First-principles data

low-cristobalite SiO2(101) with 4.9 OCH3 per square nanometre, etch step (*O)3Si(OCH3) + H2O(g) → (*O)2Si(OCH3)(OH) + *OH (H2O breaking the Si-O back bond), 1.63 nm² cell by transition-state theory on HSE06-D3(BJ)//r²SCAN+rVV10 with a ωB97M-V cluster correction (remark: r2SCAN+rVV10 missed its lab check on barriers) -> log base 10 of the number of barrier crossings per second per open site from the gas at 25 °C and 1 Torr -22.3, log base 10 of the number of barrier crossings per second per open site from the gas at 250 °C and 1 Torr -12.0, log base 10 of the number of barrier crossings per second per open site from the gas at 600 °C and 1 Torr -6.4, log base 10 of the per-second reaction rate constant of the adsorbed species at 25 °C -17.5, log base 10 of the per-second reaction rate constant of the adsorbed species at 250 °C -5.0, log base 10 of the per-second reaction rate constant of the adsorbed species at 600 °C 1.6
Si(100)-(2×1), with one F on each dimer atom, etch step (*Si)2SiF2 + Cl2(g) → (*Si)SiClF2 + *SiCl (Cl2 breaking the Si-Si back bond; once the site has reacted with 1 F2), 1.18 nm² cell by transition-state theory on rev-vdW-DF2//r²SCAN+rVV10 (remark: r2SCAN+rVV10 missed its lab check on barriers; a lower path may exist; for an etchant aimed at that atom, though a free one may go elsewhere) -> log base 10 of the number of barrier crossings per second per open site from the gas at 25 °C and 1 Torr -2.5, log base 10 of the number of barrier crossings per second per open site from the gas at 250 °C and 1 Torr -0.4, log base 10 of the number of barrier crossings per second per open site from the gas at 600 °C and 1 Torr 0.9, log base 10 of the per-second reaction rate constant of the adsorbed species at 25 °C 4.2, log base 10 of the per-second reaction rate constant of the adsorbed species at 250 °C 7.4